r²SCAN predicts that an O atom (bonded to 1 Ga and 2 Zn; 1.76 Å from the defect) at interstitial H (charge -1; as a hydroxyl; nearest metals Zn at 2.2 Å, In at 2.6 Å, Ga at 2.6 Å, In at 2.7 Å and In at 2.8 Å) in melt-quenched amorphous InGaZnO$_{4}$ (quench rate 3 K/ps) (remark: such values missed their lab check; a learned potential made the glass; metals trap two of the electrons, and in HSE06 such forms are almost never as stable as charge +1; includes a lasting rearrangement of the glass) has a quadrupole coupling C_Q of ¹⁷O of 4.92 MHz and a field-gradient asymmetry η of 0.28.